DFT results

Within HSE06, an N vacancy with added H near the interface of Al2SiO5 on GaN(0001) (0.8 Å into the GaN from interface 2, the N face, (000-1), of GaN against Al2SiO5) (remark: one site in one model; includes a wider rearrangement of the stack; its depth differs with its charge; not checked against measurements) is found to have a binding energy (positive if bound) relative to interstitial H 5.1 Å into the GaN, Fermi level at the CBM of GaN of 2.28 eV.
Mg on Ga's site with added H near the interface of Al2O3 on GaN(0001) (3.5 Å into the GaN from interface 1, the Ga face, (0001), of GaN against Al2O3) was studied in r2SCAN (remark: one site in one model; its depth differs with its charge; not checked against measurements), where its H binding energy (positive if bound) relative to interstitial H 5.1 Å into GaN, Fermi level at the GaN VBM equals 1.34 eV, its binding energy (bound if positive) versus interstitial H at a depth of 5.1 Å in GaN, Fermi energy at mid-gap of GaN equals 1.34 eV and its binding energy (positive if bound) relative to interstitial H 5.1 Å into the GaN, Fermi level at the CBM of GaN equals 1.12 eV.